Computed values

Mn₃IrN [P6₃/mmc, no. 194] by r2SCAN -> calculated density 10.23 g/cc, energy relative to the most stable decomposition products 177 meV atom⁻¹, atomization energy per atom 4.65 eV/atom, total DOS at the Fermi energy 0.56 per eV per atom
NaTl4O2I [C2/c] by r2SCAN+rVV10 -> calculated minimum direct band gap 0.89 eV
Be2PN3 [Cmc21] by r2SCAN -> energy relative to the most stable decomposition products 35 meV atom⁻¹, atomization energy per atom 5.36 eV/atom
Co₄Mn₅S₈Cl₂ [Pmm2, no. 25] by r2SCAN+rVV10 -> calculated minimum direct band gap 0.79 eV